{"compound": "amorphous indium gallium oxide with an atomic In:Ga ratio of 1:1", "system": "O atom (bonded to 3 Ga; 2.53 Å from the defect) at an O vacancy holding two H (charge +2; as one H on metal and a hydroxyl; the missing O was bonded to 1 In and 2 Ga; nearest metals Ga at 1.6 Å, In at 2.1 Å, Ga at 2.7 Å, Ga at 3.0 Å and In at 3.2 Å)", "method": "r2SCAN meta-GGA", "remark": "such values missed their lab check; a learned potential made the glass", "nuclear quadrupole coupling constant C_Q of ¹⁷O [MHz]": 4.54, "EFG asymmetry parameter η": 0.53}
{"compound": "isolated In⁰–Pt⁰ atom pair", "system": "different orbitals for different spins, lowest state found", "method": "scalar-relativistic PBE0", "remark": "unlike r2SCAN's", "net number of unpaired electrons at 0.5 Å": 3}
{"compound": "aqueous conversion of [Cu(C4H2O4)(H2O)3] (square pyramidal, doublet, ligand bound by 2 carboxyl O) to [Cu(C4H2O4)(H2O)2] (square planar, doublet, ligand bound by 2 carboxyl O)", "system": "balanced by liquid water; ligand, in any protonation state: maleate", "method": "PBE0-D3(BJ)/SMD//B3LYP-D4 with no outer waters", "remark": "not checked against measurements", "standard-state Gibbs free energy change (25 °C) [kJ mol⁻¹]": 4.5}
{"compound": "amorphous In-Ga-Zn-O (In:Ga:Zn = 4:2:3)", "system": "O atom (bonded to 3 In; 2.97 Å from the defect) at interstitial H (charge +1; as a hydroxyl; nearest metals Zn at 2.5 Å, In at 2.6 Å, In at 2.9 Å, In at 3.1 Å and Ga at 3.2 Å)", "method": "HSE06 on r2SCAN geometries", "remark": "such values missed their lab check; a learned potential made the glass", "nuclear quadrupole coupling constant C_Q of ¹⁷O [MHz]": 6.68}
{"compound": "1L-In2S3 (α-In2Se3 type)", "system": "at -4% biaxial strain, uniform polarization reversal at fixed lattice, starting with the fourfold metal below and sixfold above, s is the path length over all atoms", "method": "r2SCAN+rVV10", "remark": "not checked against measurements", "electrostatic potential difference at s = 2.12 Å (top vacuum minus bottom vacuum) [V]": -0.22, "electrostatic potential difference at s = 2.38 Å (top vacuum minus bottom vacuum) [V]": 0.00}
{"compound": "monoclinic zirconium(IV) oxide", "space_group": "P2_1/c", "system": "N substitutional on O neighboring H at an interstitial site, charge 0, at a 3-fold site of O, C1 symmetry, atom: the defect's H, with 1 N and 2 Zr as neighbours", "method": "r2SCAN meta-GGA", "Einstein wavenumber ν̃_E in the stiffest direction with the remaining atoms held fixed [cm^-1]": 3279, "ν̃_E (intermediate-stiffness axis, all other atoms fixed) [cm^-1]": 844, "single-atom vibrational frequency in the softest direction with all other atoms frozen [cm^-1]": 640}
{"compound": "interstitial O in amorphous Ga-Zn oxide (Ga:Zn = 1:5)", "system": "at a site where it rests at charge 0 as a peroxide ion, with O bonded to Zn at 1.97 Å, Zn at 2.26 Å, Zn at 2.31 Å, Zn at 2.35 Å, and O bonded to Zn at 2.01 Å, Zn at 2.16 Å, Fermi level at the conduction band minimum, against ½O2", "method": "r2SCAN meta-GGA", "remark": "a learned potential made the glass; not checked against measurements, and a related check on crystals missed; one site in one model", "charged-state formation energy (q = 0) [eV]": 0.43, "charged-state formation energy (q = -2) [eV]": -1.18}
{"compound": "otherwise H-covered Ge(001)-2×1", "system": "reaction H* + Cl* → HCl(g) (recombinative desorption) at the two atoms of one dimer (Ge-H and Sn-Cl), 2.56 nm² cell", "method": "r2SCAN+rVV10", "remark": "not checked against measurements", "E_rxn to fully separated products [eV]": 1.96, "surface reaction energy excluding product desorption [eV]": 1.68, "desorption energy E_des (gaseous product) [eV]": 0.28}